First-principles data

[LDA] Y2TeSe2 (C2/m) (remark: doubtful: the gap is so narrow that the bands may be inverted): harmonic average of the effective mass of holes over crystal directions = 0.291 m_0
[SCAN+rVV10] LaYGa2O6 (R32): harmonic average of the effective mass of holes over crystal directions = 1.632 m_0
[HSE06] In5GaAl2As8 (indium gallium aluminum arsenide) (Amm2, no. 38): harmonic average of the effective mass of holes over crystal directions = 0.132 m_0, excess enthalpy over a mechanical mixture of I-42m In3AlAs4 and I-42m Ga3AlAs4 = 10.86 meV atom⁻¹
[LDA] MgHgZn6S4Se4 (Fmm2): harmonic average of the effective mass of holes over crystal directions = 0.259 m_0
[r2SCAN+D3(BJ)] RhNbO4 (rhodium niobium oxide) (P2/c, no. 13): harmonic average of the effective mass of holes over crystal directions = 1.532 m_0
[HSE06] MgCd2ZnTe4 (Cm): harmonic average of the effective mass of holes over crystal directions = 0.302 m_0
[r2SCAN+D3(BJ)] InSbO3 (R-3, no. 148), two-dimensional structure, 1 layer: harmonic average of the effective mass of holes over crystal directions = 1.925 m_0
[AM05] MgTl2SiTe2Se2 (C2): harmonic average of the effective mass of holes over crystal directions = 0.449 m_0, excess enthalpy over a mechanical mixture of I-42m MgTl2SiTe4 and I-42m MgTl2SiSe4 = 5.492 meV atom⁻¹
[LDA (VWN)] Rb3LuSc2Po6 (C2/m, no. 12): harmonic average of the effective mass of holes over crystal directions = 0.188 m_0
[WC+SOC] CsRbAuP (cesium rubidium gold phosphide) (Ama2, no. 40): harmonic average of the effective mass of holes over crystal directions = 1.341 m_0
[r2SCAN] CdAtCl (C2, no. 5): harmonic average of the effective mass of holes over crystal directions = 1.701 m_0, excess enthalpy over a mechanical mixture of I-42d CdAt2 and I-42d CdCl2 = 5.776 meV atom⁻¹
[r2SCAN+rVV10] CaMgTe2Mo2O12 (P-4, no. 81): harmonic average of the effective mass of holes over crystal directions = 2.706 m_0, median optical transition energy E_med = 7.317 eV, excess enthalpy over a mechanical mixture of P21212 MgTeMoO6 and P21212 CaTeMoO6 = -2.028 meV atom⁻¹
[WC] Sc2MoO6 (scandium molybdenum oxide) (P4_2/mnm, no. 136): harmonic average of the effective mass of holes over crystal directions = 2.189 m_0
[r2SCAN+rVV10] Hf4PtS10 (C2/m): harmonic average of the effective mass of holes over crystal directions = 0.888 m_0
[PBEsol] BaBi2B2O7 (R32): harmonic average of the effective mass of holes over crystal directions = 1.282 m_0, maximum phonon frequency at Γ (simulation cell) = 899.3 cm-1
[r2SCAN+D3(BJ)] In3GaSe3S (Pm, no. 6): harmonic average of the effective mass of holes over crystal directions = 0.285 m_0